DFT results

HSE06 run on monoclinic AlB4N3P2 in Cm finished: density of electronic states g(E) within roughly 0.2 eV on either side of the Fermi level = 0.087 states/eV per atom
RS-DDH run on rhombohedral ordered Mg0.5Cd0.5S in R-3m finished: computed band gap = 2.56 eV